Simulation summary

- NbTi3Al4 in P4/mmm: GGA-PBEsol heat of formation -0.40 eV atom⁻¹
- titanium(IV) oxide in P42/nmc: GGA-PBEsol lowest ω_opt(Γ) (< 0 if imaginary) -102.0 cm^-1, ε∞ (isotropic average) 8.085, n_avg (long-wavelength limit, mean over directions) 2.843, extraordinary minus ordinary refractive index -0.447 [measured: TiO2 (anatase, I41/amd): refractive index 2.55 (visible); TiO2 (rutile, P42/mnm): electronic permittivity 7.37 (weighted mean over directions), size of the birefringence 0.275 (at 589 nm)]
- Al4As3Sb in Cm, +1.5% equibiaxial strain in (010): GFN1-xTB (tight binding) elastic strain energy 3.800 meV per atom, avg. in-plane stress (+ = tension) 1.767 GPa
- CdHg2S3 in Cm, -1% equibiaxial strain in (100): GGA-PBEsol atomic volume 25.0 A^3/atom
- GaSnC2 in R-3m, at 7.5 GPa: DFT-LDA calculated band gap Eg 0.00 eV
- Sr2BiTaO6 in R-3: LAK hole effective mass mh* harmonically averaged over directions 0.518 mₑ
- WMoTe4 in P-6m2: SCAN (remark: doubtful: it includes the strain energy of another functional's geometry) heat of formation -0.11 eV atom⁻¹
- AlPt3 in Pm-3m: GGA-PBEsol density of states within about 0.4 eV of the Fermi energy 0.582 states/eV per atom
- MoAl5 in P6322, under uniaxial strain of -1% in the [0001] direction: GGA-PBEsol density of states within about 0.4 eV of the Fermi energy 0.199 states/eV per atom, elastic strain energy 1.222 meV per atom, uniaxial stress (+ tensile, − compressive) -2.647 GPa
- GaAlAs2 in Pmc21: GGA-PBE atomic volume 23.8 A^3/atom
- HfTiN2 in P4/mmm: r²SCAN heat of formation -1.97 eV atom⁻¹
- ZrTiN2 in Cmmm, +1% equibiaxial strain in (010): r²SCAN atomic volume 11.0 A^3/atom